Calculated properties

We ran ωB97X-D3(BJ) on gaseous Nb(O)H3 (name: trihydridooxoniobium) and found that its Hirshfeld charge of the niobium atom is 0.81 e, its Hirshfeld charge of the oxygen atom is -0.35 e and its Hirshfeld charge on each H atom is -0.16 e.

When wurtzite AlN containing 41.7 at.% scandium relative to total cations (stress-free, Al28Sc20N48 SQS supercell, one configuration) is calculated with DFT-LDA, the open-circuit longitudinal sound velocity along the c axis is 7.99 km/s.

We ran HSE06 ΔSCF on r2SCAN geometries on a C atom occupying an O lattice site adjacent to an O vacancy in corundum (Al2O3) (charge 0, atom: O with 4 Al at 1.78 to 2.15 Å, 2.6 Å from the defect) (remark: such values missed their lab check) and found that its binding-energy shift of the O 1s photoemission peak from its position in the defect-free material is -0.98 eV.

When tetragonal (P42/nmc) Hf0.5Zr0.5O2 doped with Si on 6.25% of the cation sites, plus uncompensated vacancies on 1.56% of the O sites (stress-free, Hf15Zr15Si2O63 SQS supercell, one configuration) is calculated with r²SCAN (remark: not checked against measurements; the tetragonal cell is distorted, and is tetragonal only on average), the calculated electronic band gap (counting any defect levels) is 1.46 eV.

When the gas-phase oxidative addition Ir(EtCp) + HCl → IrH(EtCp)Cl is calculated with CCSD(T)//ωB97X-D3(BJ) (remark: the same calculation in ωB97M-V missed its lab check on transition metals' reaction enthalpies; strong spin-orbit coupling is left out), the enthalpy change of the reaction at 298 K is -361.5 kJ mol⁻¹.

We ran r2SCAN+rVV10 + harmonic transition-state theory on rescaled r2SCAN geometries and vibrations on F_i migration in Ni3Al [Pm-3m, #221] (exposed to HF and H2 at 1 bar each, extrapolated from infinite dilution, ignoring compound formation) (remark: not checked against measurements; run without spin, though r2SCAN would give the crystal moments) and found that its log₁₀ of the permeability Φ (atoms m⁻¹ s⁻¹) at 100 °C is -35.9, its log₁₀ of the permeability Φ (atoms m⁻¹ s⁻¹) at 400 °C is -12.0 and its log₁₀ of the permeability Φ (atoms m⁻¹ s⁻¹) at 800 °C is -0.8.

When the intermediate in the aqueous cleavage of the Si-N bond of Si(NH2)3-N(SiH3)2 (a cluster model of silicon nitride) by F⁻ (3 further explicit waters, etchant at 1 mol/L, associative path; at this point: adduct) is calculated with B3LYP-D4/C-PCM, the internuclear distance of the scissile Si–N bond to the leaving group is 1.793 Å, the Si–F distance to the incoming group is 1.809 Å and the angle of the new bond relative to the bond to the leaving group is 87 deg.

We ran PBEsol + transition-state theory with r2SCAN vibrations on CaSi2 [R-3m, #166] (0.2 at.% Ca-rich) (remark: the same calculation in r2SCAN missed its lab check on diffusion in compounds; a lower path may exist) and found that its Arrhenius activation energy of the c-axis mass-transport diffusion coefficient of complete formula units (not a tracer coefficient) at 300 °C is 4.63 eV, its lg(D_∥c/(cm²/s)) for net, non-tracer transport of complete formula units, T = 100 °C is -61.2, its lg(D_∥c/(cm²/s)) for net, non-tracer transport of complete formula units, T = 300 °C is -39.3 and its lg(D_∥c/(cm²/s)) for net, non-tracer transport of complete formula units, T = 400 °C is -33.3.

When V3B4 [Immm, #71] (structure optimized with r2SCAN, axes chosen so that c > b > a) is calculated with GGA-PBEsol, the resistivity–mean free path product for transport along a, constant-λ approximation is 7.82 ×10⁻¹⁶ Ω m², the resistivity–mean free path product for transport along b, constant-λ approximation is 9.76 ×10⁻¹⁶ Ω m², the ρ₀λ product along c (constant mean free path approximation) is 10.0 ×10⁻¹⁶ Ω m² and the constant-mean-free-path ρλ (harmonic mean over the three principal axes) is 9.09 ×10⁻¹⁶ Ω m².

We ran harmonic transition-state theory on optB88-vdW//rev-vdW-DF2 on the reaction Ru(cod)(CO)2* → Ru(cod)(CO)* + CO* on Ru(0001) (cod: 1,5-cyclooctadiene) (remark: the same calculation in rev-vdW-DF2 missed its lab check on barriers) and found that its lg(k_fwd/s⁻¹) at 200 °C is 10.6, its lg(k_fwd/s⁻¹) at 300 °C is 11.3, its lg(k_fwd/s⁻¹) at 400 °C is 11.7 and its log10 of the reverse rate constant in s⁻¹ at 300 °C, per site at unit coverages is 8.5.

When a capacitor stack at 0 V (film: wurtzite Al0.67Sc0.33N (0001), both electrodes: Ti (0001)) (8 cation planes across the film, ordered cation sublattice with zigzag chains of the minority species, film's in-plane lattice imposed on hcp Ti, no domain walls) is calculated with PBEsol on r2SCAN+rVV10 geometries (remark: not checked against measurements; an electrode reconstructed; an interface reacted), the normal component of the electric field within the film (negative if directed against the polarisation) is 1.2 MV/cm.

We ran DLPNO-CCSD(T)/CBS//B3LYP-D4 plus ωB97M-V/SMD solvation with no outer waters on the aqueous equilibrium [Ga(H2O)6]³⁺ + Br⁻ ⇌ [GaBr(H2O)5]²⁺ + H2O (remark: the same calculation in ωB97M-V/SMD missed its lab check; the method's mean absolute error on like measurements is 9.5 log units) and found that its log stability constant (log₁₀ K) at 25 °C is 10.0.